First-principles data

## gaseous Zr(CH2tBu)Cl3, name: trichloro(neopentyl)zirconium
ωB97M-V//ωB97X-D3(BJ) results
C 2p character of the vertically ionized orbital: 67 %
Zr 4d character of the vertically ionized orbital: 17 %
H 1s character of the vertically ionized orbital: 6 %
rms radius of the orbital vacated by ionization without geometry relaxation: 1.8 Å

## gaseous SiH3(OSiMe3), name: (trimethylsiloxy)silane
ωB97M-V//ωB97X-D3(BJ) results
C 2p character of the vertically ionized orbital: 46 %
O 2p character of the vertically ionized orbital: 28 %
H 1s character of the vertically ionized orbital: 14 %
Si 3p character of the vertically ionized orbital: 7 %
rms radius of the orbital vacated by ionization without geometry relaxation: 2.1 Å

## gaseous MgEt(OH), name: ethyl(hydroxo)magnesium
ωB97M-V//ωB97X-D3(BJ) results
C 2p character of the vertically ionized orbital: 70 %
H 1s character of the vertically ionized orbital: 11 %
Mg 3s character of the vertically ionized orbital: 11 %
rms radius of the orbital vacated by ionization without geometry relaxation: 1.5 Å

## gaseous Ir(MeCp)(chd), name: (1,3-cyclohexadiene)(methylcyclopentadienyl)iridium
ωB97M-V//ωB97X-D3(BJ) results
C 2p character of the vertically ionized orbital: 51 %
Ir 5d character of the vertically ionized orbital: 40 %
rms radius of the orbital vacated by ionization without geometry relaxation: 2.0 Å

## gaseous SnMe3(CH2Ph), name: (benzyl)trimethyltin
ωB97M-V//ωB97X-D3(BJ) results
C 2p character of the vertically ionized orbital: 88 %
Sn 5p character of the vertically ionized orbital: 6 %
rms radius of the orbital vacated by ionization without geometry relaxation: 2.4 Å

## gaseous C(OH)2, name: dihydroxocarbon
ωB97M-V//ωB97X-D3(BJ) results
C 2p character of the vertically ionized orbital: 37 %
C 2s character of the vertically ionized orbital: 31 %
O 2p character of the vertically ionized orbital: 25 %
residual weight of the vertically ionized orbital after projecting out the occupied free-atom shells: 6 %
rms radius of the orbital vacated by ionization without geometry relaxation: 1.3 Å

## gaseous pyrazole
ωB97M-V//ωB97X-D3(BJ) results
C 2p character of the vertically ionized orbital: 65 %
N 2p character of the vertically ionized orbital: 34 %
rms radius of the orbital vacated by ionization without geometry relaxation: 1.5 Å

## gaseous CHI, name: iodomethylene
ωB97M-V//ωB97X-D3(BJ) results
remark: a ground state's spin is unsure
C 2p character of the vertically ionized orbital: 44 %
I 5p character of the vertically ionized orbital: 38 %
C 2s character of the vertically ionized orbital: 14 %
rms radius of the orbital vacated by ionization without geometry relaxation: 1.7 Å

## gaseous MgH(vinyl), name: hydrido(vinyl)magnesium
ωB97M-V//ωB97X-D3(BJ) results
C 2p character of the vertically ionized orbital: 50 %
H 1s character of the vertically ionized orbital: 39 %
C 2s character of the vertically ionized orbital: 6 %
residual weight of the vertically ionized orbital after projecting out the occupied free-atom shells: 5 %
rms radius of the orbital vacated by ionization without geometry relaxation: 2.1 Å

## gaseous Ir(EtCp)(CO)2, name: dicarbonyl(ethylcyclopentadienyl)iridium
ωB97M-V//ωB97X-D3(BJ) results
C 2p character of the vertically ionized orbital: 57 %
Ir 5d character of the vertically ionized orbital: 25 %
O 2p character of the vertically ionized orbital: 13 %
rms radius of the orbital vacated by ionization without geometry relaxation: 2.2 Å

## gaseous Si(iPr)Cl3, name: trichloro(isopropyl)silane
ωB97M-V//ωB97X-D3(BJ) results
C 2p character of the vertically ionized orbital: 45 %
Cl 3p character of the vertically ionized orbital: 30 %
H 1s character of the vertically ionized orbital: 15 %
Si 3p character of the vertically ionized orbital: 5 %
rms radius of the orbital vacated by ionization without geometry relaxation: 2.1 Å

## gaseous In(EtCp)Me, name: (ethylcyclopentadienyl)(methyl)indium
ωB97M-V//ωB97X-D3(BJ) results
C 2p character of the vertically ionized orbital: 40 %
In 5s character of the vertically ionized orbital: 29 %
In 5p character of the vertically ionized orbital: 22 %
rms radius of the orbital vacated by ionization without geometry relaxation: 2.3 Å

## gaseous LaMe3, name: trimethyllanthanum
ωB97M-V//ωB97X-D3(BJ) results
C 2p character of the vertically ionized orbital: 70 %
La 5d character of the vertically ionized orbital: 14 %
C 2s character of the vertically ionized orbital: 5 %
rms radius of the orbital vacated by ionization without geometry relaxation: 1.6 Å

## gaseous Zr(vinyl)Cl3, name: trichloro(vinyl)zirconium
ωB97M-V//ωB97X-D3(BJ) results
C 2p character of the vertically ionized orbital: 52 %
Zr 4d character of the vertically ionized orbital: 14 %
Cl 3p character of the vertically ionized orbital: 13 %
H 1s character of the vertically ionized orbital: 11 %
C 2s character of the vertically ionized orbital: 4 %
rms radius of the orbital vacated by ionization without geometry relaxation: 1.8 Å

## gaseous InCpMe2, name: (cyclopentadienyl)dimethylindium
ωB97M-V//ωB97X-D3(BJ) results
C 2p character of the vertically ionized orbital: 93 %
rms radius of the orbital vacated by ionization without geometry relaxation: 2.1 Å

## gaseous InMe3(NCMe), name: (acetonitrile)trimethylindium
ωB97M-V//ωB97X-D3(BJ) results
C 2p character of the vertically ionized orbital: 76 %
In 5p character of the vertically ionized orbital: 10 %
H 1s character of the vertically ionized orbital: 5 %
C 2s character of the vertically ionized orbital: 5 %
rms radius of the orbital vacated by ionization without geometry relaxation: 2.1 Å

## gaseous ZnMe(hfac), name: (hexafluoroacetylacetonato)(methyl)zinc
ωB97M-V//ωB97X-D3(BJ) results
C 2p character of the vertically ionized orbital: 56 %
O 2p character of the vertically ionized orbital: 39 %
residual weight of the vertically ionized orbital after projecting out the occupied free-atom shells: 4 %
rms radius of the orbital vacated by ionization without geometry relaxation: 1.7 Å

## gaseous ZrCl3(acac), name: (acetylacetonato)trichlorozirconium
ωB97M-V//ωB97X-D3(BJ) results
C 2p character of the vertically ionized orbital: 61 %
O 2p character of the vertically ionized orbital: 29 %
Cl 3p character of the vertically ionized orbital: 4 %
rms radius of the orbital vacated by ionization without geometry relaxation: 1.9 Å

## gaseous WCp(CO)2, name: dicarbonyl(cyclopentadienyl)tungsten
ωB97M-V//ωB97X-D3(BJ) results
remark: a ground state's spin is unsure
C 2p character of the vertically ionized orbital: 45 %
W 5d character of the vertically ionized orbital: 31 %
O 2p character of the vertically ionized orbital: 17 %
residual weight of the vertically ionized orbital after projecting out the occupied free-atom shells: 6 %
rms radius of the orbital vacated by ionization without geometry relaxation: 2.1 Å

## gaseous 1,3,5-C6H3F3, name: 1,3,5-trifluorobenzene
ωB97M-V//ωB97X-D3(BJ) results
C 2p character of the vertically ionized orbital: 85 %
F 2p character of the vertically ionized orbital: 12 %
rms radius of the orbital vacated by ionization without geometry relaxation: 1.8 Å

## gaseous PtMe3, name: trimethylplatinum
ωB97M-V//ωB97X-D3(BJ) results
C 2p character of the vertically ionized orbital: 52 %
Pt 5d character of the vertically ionized orbital: 35 %
C 2s character of the vertically ionized orbital: 5 %
rms radius of the orbital vacated by ionization without geometry relaxation: 1.9 Å

## gaseous PhNMe2, name: N,N-dimethylaniline
ωB97M-V//ωB97X-D3(BJ) results
C 2p character of the vertically ionized orbital: 54 %
N 2p character of the vertically ionized orbital: 37 %
H 1s character of the vertically ionized orbital: 8 %
rms radius of the orbital vacated by ionization without geometry relaxation: 2.2 Å

## gaseous RhCp(chd), name: (1,3-cyclohexadiene)(cyclopentadienyl)rhodium
ωB97M-V//ωB97X-D3(BJ) results
C 2p character of the vertically ionized orbital: 61 %
Rh 4d character of the vertically ionized orbital: 31 %
rms radius of the orbital vacated by ionization without geometry relaxation: 2.1 Å

## gaseous c-C3H6, name: cyclopropane
ωB97M-V//ωB97X-D3(BJ) results
C 2p character of the vertically ionized orbital: 90 %
H 1s character of the vertically ionized orbital: 8 %
rms radius of the orbital vacated by ionization without geometry relaxation: 1.4 Å

## gaseous GaEtCl2, name: dichloro(ethyl)gallium
ωB97M-V//ωB97X-D3(BJ) results
C 2p character of the vertically ionized orbital: 44 %
Cl 3p character of the vertically ionized orbital: 38 %
H 1s character of the vertically ionized orbital: 9 %
rms radius of the orbital vacated by ionization without geometry relaxation: 2.2 Å

## gaseous (CH2SiH2)2, name: 1,3-disilacyclobutane
ωB97M-V//ωB97X-D3(BJ) results
C 2p character of the vertically ionized orbital: 51 %
H 1s character of the vertically ionized orbital: 23 %
Si 3p character of the vertically ionized orbital: 22 %
rms radius of the orbital vacated by ionization without geometry relaxation: 2.0 Å

## gaseous styrene
ωB97M-V//ωB97X-D3(BJ) results
C 2p character of the vertically ionized orbital: 99 %
rms radius of the orbital vacated by ionization without geometry relaxation: 2.3 Å

## gaseous TiCp2Cl2, name: dichlorobis(cyclopentadienyl)titanium
ωB97M-V//ωB97X-D3(BJ) results
C 2p character of the vertically ionized orbital: 61 %
Cl 3p character of the vertically ionized orbital: 28 %
Ti 3d character of the vertically ionized orbital: 9 %
rms radius of the orbital vacated by ionization without geometry relaxation: 2.5 Å

## gaseous imidazole
ωB97M-V//ωB97X-D3(BJ) results
C 2p character of the vertically ionized orbital: 92 %
N 2p character of the vertically ionized orbital: 6 %
rms radius of the orbital vacated by ionization without geometry relaxation: 1.6 Å

## gaseous Al2Me6, name: trimethylaluminium dimer
ωB97M-V//ωB97X-D3(BJ) results
C 2p character of the vertically ionized orbital: 76 %
Al 3p character of the vertically ionized orbital: 11 %
H 1s character of the vertically ionized orbital: 7 %
C 2s character of the vertically ionized orbital: 4 %
rms radius of the orbital vacated by ionization without geometry relaxation: 2.0 Å

## gaseous IrCp(CO)(SMe2), name: carbonyl(cyclopentadienyl)(dimethyl sulfide)iridium
ωB97M-V//ωB97X-D3(BJ) results
C 2p character of the vertically ionized orbital: 47 %
Ir 5d character of the vertically ionized orbital: 38 %
O 2p character of the vertically ionized orbital: 8 %
residual weight of the vertically ionized orbital after projecting out the occupied free-atom shells: 4 %
rms radius of the orbital vacated by ionization without geometry relaxation: 2.1 Å

## gaseous TaCl4(dmp), name: tetrachloro(3-dimethylaminopropyl)tantalum
ωB97M-V//ωB97X-D3(BJ) results
C 2p character of the vertically ionized orbital: 49 %
Cl 3p character of the vertically ionized orbital: 22 %
Ta 5d character of the vertically ionized orbital: 14 %
H 1s character of the vertically ionized orbital: 7 %
rms radius of the orbital vacated by ionization without geometry relaxation: 2.1 Å